Mg$_{2}$Zn$_{3}$Al [#166], +1.6% biaxial strain in the (0001) plane, other dimensions held by PBEsol (remark: without LO-TO splitting) -> highest Γ-point phonon frequency 337 cm⁻¹